compound	symmetry	theory	computed band gap [eV]
Ag2Bi2S3Cl2	P-1	DFT-HSE06	2.6
Mg2Ti3VS8	Cm	DFT-HSE06	0.8
La4Sn5Si2	P2/m	DFT-HSE06	0.0
AgHgAlF6	P-31c	DFT-HSE06	2.9
BaLaFeO4	Pnma	DFT-HSE06	3.5
Na2AuTeI6	P1	DFT-HSE06	0.6
C2H8NO6P	P21/c	DFT-HSE06	7.2
U3Ir3Sb4	I-43d	DFT-r2SCAN	0.0